Computed values

the gas-phase reaction WCl5 + SiH(OSiH3)3 → WHCl4 + SiCl(OSiH3)3 (second reactant: a molecular model of a hydride; surface modeled: silica) was studied in ωB97M-V//ωB97X-D3(BJ) (remark: not checked against measurements; strong spin-orbit coupling is left out), where its Gibbs free energy change for the reaction at 200 °C and 1 bar equals -39.8 kJ/mol, its Gibbs free energy change for the reaction at 300 °C and 1 bar equals -42.1 kJ/mol and its Gibbs free energy change for the reaction at 400 °C and 1 bar equals -44.2 kJ/mol.